[HSE06] Y₄FeGa₁₂ (space group Im3̄m, #229), neutral missing Y atom, 34-atom cell, chemical potentials of the pure elements (remark: doubtful: it includes the strain energy of another functional's geometry): ΔE_f = 3.33 eV
[r²SCAN+SOC] Ta₂Pd₉Zn (space group P4/mmm, #123), neutral Pd-on-Ta antisite, 24-atom cell, chemical potentials of the pure elements (remark: doubtful: it includes the strain energy of another functional's geometry): ΔE_f = 1.72 eV
[r2SCAN] Ti₅Si₃O (space group P6₃/mcm, #193): mean density of states in a window of roughly ±0.4 eV centred on E_F = 0.503 states/eV per atom
[AM05] Ba₆Os₂N₆O (space group R3̄, #148): mean density of states in a window of roughly ±0.4 eV centred on E_F = 0.678 states/eV per atom, maximum local spin moment = 0.001 μ_B
[HSE06] Rb₄Sr₈Bi₄O₁₉F (space group Fmmm, #69): calculated maximum gap around the Fermi energy = 2.259 eV, calculated energy gap between occupied and unoccupied states = 0.000 eV
[PBEsol+DMFT] WVS₃Te (space group P3m1, #156), neutral missing S atom (site 5 of 6), cell size N_atoms = 36: maximum PM-phase persistent d-shell moment = 0.735 μ_B, maximum instantaneous local moment of a d shell = 1.948 μ_B
[PBEsol] NiIn2GeO6 (space group R3), Fe substituting for Ge, 1 in 4 (remark: doubtful: the cell isn't fully relaxed): total spin moment m_s of the cell = 10 μ_B, maximum local spin moment = 2.209 μ_B
[PBEsol] Cs₂PbSnGeTe₄ (space group Cm, #8): atomic volume = 37.0 Å³/atom
[r2SCAN] Co₅Cu₂(112̄0) slab (space group R3̄m, #166), 4.9 Å thick film: workfunction = 4.49 eV
[LDA] SrBi₂O₄ (space group C2/m, #12), K substituting for Sr, substitution level 1/4 (remark: doubtful: it includes the strain energy of another functional's geometry): substitution energy = 4.74 eV
[optB88-vdW] BaSrCuGe, film, in (112̄0) orientation,, approximately 9 Å thick, indexed in the unit cell of the ordered structure: mean density of states in a window of roughly ±0.2 eV centred on E_F = 0.733 states/eV per atom
[r²SCAN+D3(BJ)] Ti₂Si₃C₅ (space group I4̄m2, #119), Hf substituting for Ti, substitution level 1/10 (remark: doubtful: the cell isn't fully relaxed): substitution energy = 0.19 eV
[TM] HfNbRh₆ (space group P6̄m2, #187), Ru substituting for Rh (site 2 of 2), substitution level 1/18: mean density of states in a window of roughly ±0.4 eV centred on E_F = 0.834 states/eV per atom
[PBEsol] BaSr₃S₄ (space group P4/mmm, #123), neutral missing Sr atom (site 2 of 2), cell size N_atoms = 32 (remark: doubtful: the moment doesn't fit the electron count, so bands are partly filled on this k-mesh): total spin moment m_s of the cell = 1.484 μ_B, maximum local spin moment = 0.193 μ_B
[B1WC] Be₂Zn₂STe₃ (space group P4̄m2, #115): calculated maximum gap around the Fermi energy = 2.223 eV, calculated energy gap between occupied and unoccupied states = 2.223 eV
[DD-RSH-CAM] YOCl (space group R-3m), S substituting for Cl, 1 in 8 (remark: doubtful: differences from other cells or methods may come from unequal k-meshes, smearings or other settings): maximum local spin moment = 0.517 μ_B
[PET-OMat-S (machine-learned potential)] Ge7Sb (space group R3m): heat of formation = 0.28 eV per atom
[AM05] B8N3P4As (space group Pmm2), Ge substituting for B (site 1 of 6), 1 in 32: total spin moment m_s of the cell = 0.926 μ_B, maximum local spin moment = 0.207 μ_B
[HSE06] Ca₃PdAl₃Ge₂ (space group P6̄2m, #189): calculated band gap = 0.00 eV
[r²SCAN+rVV10] Sr₃Fe₂GaO₉ (space group P3̄m1, #164), Zn substituting for Fe, substitution level 1/6: substitution energy = 2.22 eV
[PBEsol+D3(BJ)] Ag₉Cu (space group P4/mmm, #123): calculated band gap = 0.00 eV
[r2SCAN] LaPdPb (space group P-62m): a-axis length = 7.856 Å, cell parameter along the c axis = 4.219 Å, crystal density = 9.999 g/cc, average nearest-neighbor distance ⟨d_NN⟩ = 3.010 Å, shortest interatomic distance d_min = 2.901 Å
[LDA] ReB2-type RuB2 (space group P63/mmc), (10-10) surface, 7.5 Å film (remark: doubtful): mean density of states in a window of roughly ±0.2 eV centred on E_F = 0.310 states/eV per atom
[LDA] Ba2PtCu (space group R3m), (11-20) surface, 8.9 Å film: mean density of states in a window of roughly ±0.2 eV centred on E_F = 0.845 states/eV per atom
[LAK] ZrFeNi4 (space group F-43m): mean density of states in a window of roughly ±0.4 eV centred on E_F = 0.687 states/eV per atom, electron spin polarization in an energy window around E_F = -48.48 %, maximum local spin moment = 3.290 μ_B
[r2SCAN] Hf₂Nb₃C₅ (space group C2/m, #12), Ta substituting for Nb (site 1 of 2), substitution level 1/9: mean density of states in a window of roughly ±0.4 eV centred on E_F = 0.277 states/eV per atom
[PBEsol] MnNi₂Zn(110) slab (space group Fm3̄m, #225), 4.0 Å thick film: mean density of states in a window of roughly ±0.2 eV centred on E_F = 0.474 states/eV per atom, maximum local spin moment = 3.679 μ_B
[r2SCAN] alpha-vanadium pentoxide, Au substituting for vanadium, substitution level 1/8: a-axis length = 3.616 Å, unit-cell edge length b = 11.89 Å, cell parameter along the c axis = 4.271 Å, average nearest-neighbor distance at the 5-coordinate dopant site = 2.035 Å, volume change per atom = 2.953 %
[PBEsol] Cu₂ZnGeTe₄ (space group I4̄, #82), Hf substituting for Zn, substitution level 1/4: calculated energy gap between occupied and unoccupied states = 0.000 eV
[HSE06] tristrontium silicate (space group I4/mcm, #140), Ba substituting for Sr (8-fold site), substitution level 1/12 (remark: doubtful: it includes the strain energy of another functional's geometry): substitution energy = 0.54 eV
[r2SCAN] chalcopyrite silver aluminum sulfide (space group I4̄2d, #122), Pt substituting for Al, substitution level 1/10: substitution energy = 4.53 eV
[HISS] MgCd₄Te₅(112̄0) slab (space group R3m, #160), 6.9 Å thick film: E_vac − E_CBM = 3.35 eV